DFT results

r2SCAN+rVV10 run on C₁₂H₉Cl₄N₂O₂ in P-1, #2 finished: electron effective mass me* at 9° from a = 4.7 m0, effective mass of electrons at an angle of 14° to [110] = 15 m0
r2SCAN meta-GGA run on CdGaSm in P-62m, #189 finished: Sm 5d PDOS at EF (states/eV/Sm atom) = 0.25, Cd 4d PDOS at EF (states/eV/Cd atom) = 0.003, Ga 4s PDOS at EF (states/eV/Ga atom) = 0.002, Ga 4p PDOS at EF (states/eV/Ga atom) = 0.086
r2SCAN meta-GGA run on pentanickel tetraphosphide (Ni₅P₄) in P6₃mc, #186 finished: calculated bandgap energy = 0.00 eV
r2SCAN meta-GGA run on Sr3MgIr8 in R3m finished: volume-normalised absorption cross-section of a small spherical particle in water over 400–700 nm = 12 μm²/μm³, volume-normalised absorption cross-section of a small spherical particle in water over 700–1350 nm = 2.6 μm²/μm³
r2SCAN meta-GGA run on F₈Li₂NpSr in C2, #5 finished: energy separation to the next valence band of the same spin = 0.08 eV, energy distance to the opposite-spin VBM = 2.70 eV
r2SCAN+rVV10 run on AgAs₂Ba in Cmcm, #63 finished: ε″ (interband, 3 eV) = 8.0, ε″ (interband, 5 eV) = 7.5
r2SCAN meta-GGA run on Ga₂Mg₃Pt₃ in P6₃/mcm, #193 finished: DOS at EF = 0.29 per eV per atom
r2SCAN meta-GGA run on K₃LiO₆Se₂ in P-3m1, #164 finished: energy separation between the two highest valence bands = 0.13 eV
r2SCAN meta-GGA run on NiPt₆Rh₅ in Immm, #71 finished: mean atoms-in-molecules (AIM) charge on Ni = 0.47 e, mean atoms-in-molecules (AIM) charge on Rh = 0.18 e, mean atoms-in-molecules (AIM) charge on Pt = -0.23 e
r2SCAN+U+rVV10 run on Cl₁₀K₄OW₂ in I4/mmm, #139 finished: number of 3p electrons per chlorine atom in filled states = 5.5, DOS-weighted average of E − E_VBM over occupied Cl 3p states = -2.95 eV
r2SCAN meta-GGA run on Li2BaPH in Cmcm finished: absolute value of the nuclear quadrupole coupling constant of barium = 89.3 MHz, highest Ba NQR frequency = 47.4 MHz, EFG Vzz (P) = 2.26 ×10²¹ V/m², EFG asymmetry parameter η at the P site = 0.33, EFG Vzz (H) = 0.108 ×10²¹ V/m², EFG asymmetry parameter η at the H site = 0.50
r2SCAN+rVV10 run on Ba₂P₄Rb₄Sn in Cc, #9 finished: energy separation between the two highest valence bands = 0.03 eV
r2SCAN meta-GGA run on GaIrNbRh in I-4m2, #119 finished: bare conduction-electron plasma energy Ep = 2.96 eV, minimum unscreened plasma energy over polarizations = 2.11 eV, lowest plasmon energy = 14.70 eV, fraction of incident sunlight absorbed by an opaque specimen = 45 %, visible transmittance T_vis at a film thickness of 10 nm = 16 %, hyperbolic bandwidth = 0.00 eV
HSE06 hybrid DFT run on K₂S₆Sc₂Ti in C2/m, #12 finished: calculated bandgap energy = 1.96 eV
r2SCAN meta-GGA run on Li4ReO5 in P-1 finished: EFG Vzz (Re) = -7.00 ×10²¹ V/m², EFG asymmetry parameter η at the Re site = 0.69, absolute value of the nuclear quadrupole coupling constant of rhenium = 328 MHz, highest Re NQR frequency = 91.4 MHz
r2SCAN meta-GGA run on AgGaZn₃ in Cmcm, #63 finished: mean atoms-in-molecules (AIM) charge on Ag = -0.29 e, mean atoms-in-molecules (AIM) charge on Zn = 0.11 e, mean atoms-in-molecules (AIM) charge on Ga = -0.05 e